GaBP2 (P-4m2) by rSCAN => directionally averaged hole effective mass (harmonic mean) 0.243 m_0
alpha-quartz SiO2 (P3121) by PBE => unit-cell edge length a 5.022 Å, lattice parameter c 5.510 Å, crystal density 2.487 g/cm³, mean nearest-neighbour (NN) spacing 1.626 Å, minimum first-shell coordination distance d_min of O 1.626 Å, maximum first-shell bond length around oxygen 1.629 Å [measured: a = 4.91, c = 5.41 Å (α-quartz), density 2.65 g/cm³ (α-quartz (low quartz))]
TiO2 (titanium dioxide) (#137) by LDA => heat of formation -3.30 eV atom⁻¹ [measured: TiO2 (phase not stated): formation enthalpy -944.7 kJ/mol (298 K)]
CaPb3I8, sheet, +0.75% biaxial strain in its plane by PBE+D3(BJ) => EA 3.80 eV
ZrS2 (zirconium disulfide), freestanding sheet, uniaxial strain of +1% parallel to the shortest primitive vector by PBEsol => theoretical energy gap 1.19 eV
CoMo2 (#225), at 1.5 GPa by PET-OMAD-S (machine-learned potential) => mean atomic volume 15.1 Å³ per atom
Nb2CP MAX phase by r²SCAN => lowest optical phonon frequency at Γ (imaginary shown as negative) 121.8 cm-1
ordered GeS0.5Se0.5, freestanding sheet by LDA => unit-cell edge length a 3.824 Å, b lattice parameter 7.902 Å, mean nearest-neighbour (NN) spacing 2.427 Å, distance between the outermost atomic planes 2.674 Å